Computed values

r2SCAN+rVV10//rev-vdW-DF2 gives SiH adsorbate on IrSi(011) with Si termination, indexed with axes b < a < c (remark: the same calculation in rev-vdW-DF2 missed its lab check) a ΔEf [SiH4(g)/H2(g) reference] of -1.04 eV. optB88-vdW//rev-vdW-DF2 gives Ru(EtCp) adsorbed on Ru(0001) (remark: the same calculation in rev-vdW-DF2 missed its lab check) a formation energy (reference species: Ru(s), CH4(g), H2(g)) of 5.78 eV. HISS predicts that oxygen vacancy near the interface of silicon (001) with Al2O3 (5.4 Å into the amorphous Al2O3 from interface 1, the upper (001) face of Si against Al2O3, at a site bonded to 4 Al, Fermi level at the VBM of Si, against O2 molecules) (remark: one site in one model; not checked against measurements) has a defect formation energy E_f for q = +1 of 5.84 eV and a defect formation energy E_f for q = 0 of 7.09 eV. rev-vdW-DF2 predicts that adsorbed CHC on Rh(211) (remark: this method missed its lab check) has a ΔEf [CH4(g)/H2(g) reference] of 1.49 eV. r2SCAN+rVV10//rev-vdW-DF2 predicts that SiHCH3 adsorbed on the Si-terminated CoSi2(111) surface (remark: the same calculation in rev-vdW-DF2 missed its lab check) has a ΔEf (vs. CH4(g), SiH4(g), H2(g)) of -0.84 eV. rev-vdW-DF2 predicts that Al(C2H5) adsorbed on Al-terminated theta-CuAl2(001) (remark: this method missed its lab check) has a formation energy (reference species: Al(s), CH4(g), H2(g)) of 1.13 eV. r2SCAN+rVV10//rev-vdW-DF2 predicts that cyclo[C(CHCH)CHCHCHCHCH]* on Mo(111) (remark: the same calculation in rev-vdW-DF2 missed its lab check) has a ΔEf [CH4(g)/H2(g) reference] of 7.10 eV. r2SCAN+rVV10//rev-vdW-DF2 predicts that Ti(CH3CH(CH3)O)(NH2) adsorbed on N/Ti-terminated TiN(100) (remark: the same calculation in rev-vdW-DF2 missed its lab check) has a reaction energy of formation from solid titanium and the gases CH4, H2O, NH3 and H2 of -0.61 eV.